First-principles data

According to GGA-PBEsol, AgCrS₄Ti (space group P2/m) (on the lattice of AgCrHfS4) (remark: doubtful) has a density of states within about 0.2 eV of the Fermi level of 0.118 states/eV per atom and a spin polarisation near the Fermi level of 25.26 %.